Compound & Case & Method & Remark & Intrinsic coercive field from the maximum slope of the switching path, forward [MV/cm] & Homogeneous-switching coercive field from the path's steepest slope, backward [MV/cm] \\
\hline
wurtzite Al0.67Sc0.33N with Zn on 8.33% of the cation sites and O on 8.33% of the anion sites & stress-free, one quasi-random Al28Sc16Zn4N44O4 cell, uniform polarization reversal through the layered hexagonal structure & PBEsol & the same calculation in r2SCAN+rVV10 missed its lab check; real films switch at far lower fields & 9.0 & 8.0 \\
polar orthorhombic (Pca21) ZrO2 with N on 3.12% of the anion sites and compensating vacancies on 1.56% of the O sites & (001) film at 0% biaxial strain, Zr32O61N2 cell, uniform polarization reversal through the tetragonal structure & PBEsol & the same calculation in r2SCAN+rVV10 missed its lab check; real films switch at far lower fields & 9.2 & 6.7 \\
wurtzite AlN with Sr on 8.33% of the cation sites and Ge on 8.33% of the cation sites & stress-free, one quasi-random Al40Sr4Ge4N48 cell, uniform polarization reversal through the layered hexagonal structure & r2SCAN & the same calculation in r2SCAN+rVV10 missed its lab check; real films switch at far lower fields & 38.6 & 38.6 \\
ZrO$_2$:La (Pca2₁, 6.25% cation-site substitution, 1.56% of O sites vacant for charge balance) & (111)-oriented film at +1% epitaxial strain, biaxial, one Zr$_{30}$La$_2$O$_{63}$ special quasirandom structure, uniform switching through the Pbcm phase, oxygen ions passing through the cation planes & r2SCAN+rVV10 & this method missed its lab check; real films switch at far lower fields & 15.5 & 14.1 \\
polar orthorhombic (Pca21) HfO2 with Y on 6.25% of the cation sites and compensating vacancies on 1.56% of the O sites & (001) film at +1% biaxial strain, one quasi-random Hf30Y2O63 cell, uniform polarization reversal with the polar and spacer layers swapping roles & PBEsol & the same calculation in r2SCAN+rVV10 missed its lab check; real films switch at far lower fields & 23.5 & 19.6 \\
Mg- and W-codoped o-HfO$_2$ (Pca2₁), Mg at 3.12% and W at 3.12% of the cation sublattice & σ = 0, Hf$_{30}$MgWO$_{64}$ SQS (one configuration), homogeneous P reversal through P4_2/nmc & r2SCAN & the same calculation in r2SCAN+rVV10 missed its lab check; the tetragonal structure is no minimum here, so the path may pass by others; real films switch at far lower fields & 13.8 & 15.2 \\
Hf$_{0.5}$Zr$_{0.5}$O$_2$:Sr (Pca2₁, 6.25% cation-site substitution, 3.12% of O sites vacant for charge balance) & (111) layer under equibiaxial strain of +2%, one Hf$_{15}$Zr$_{15}$Sr$_2$O$_{62}$ special quasi-random cell, domain-wall-free switching with interchange of spacer and polar sublayers & r2SCAN+rVV10 & this method missed its lab check; real films switch at far lower fields & 5.5 & 1.9 \\
Pca21 ZrO$_2$ with N replacing 3.12% of the anions and Cl replacing 3.12% of the anions & stress: 0, cell: Zr$_{32}$O$_{60}$N$_2$Cl$_2$, polarization switching: homogeneous, path: via tetragonal & r2SCAN+rVV10 & this method missed its lab check; real films switch at far lower fields & 11.2 & 9.9 \\
Y- and Ta-codoped o-HfO$_2$ (Pca2₁), Y at 6.25% and Ta at 6.25% of the cation sublattice & (001)-oriented film at -2% epitaxial strain, biaxial, one Hf$_{28}$Y$_2$Ta$_2$O$_{64}$ special quasirandom structure, uniform switching through the Pbcm phase, oxygen ions passing through the cation planes & PBEsol & the same calculation in r2SCAN+rVV10 missed its lab check; real films switch at far lower fields & 21.3 & 21.8 \\
Pca2₁ Hf$_{0.5}$Zr$_{0.5}$O$_2$ with an uncompensated oxygen-vacancy concentration of 3.12% of the O sublattice & (111) film, +2% biaxial strain, Hf$_{16}$Zr$_{16}$O$_{62}$ SQS cell, homogeneous polarization switching via the tetragonal phase & PBEsol & the same calculation in r2SCAN+rVV10 missed its lab check; the tetragonal structure is distorted; real films switch at far lower fields & 12.7 & 14.0 \\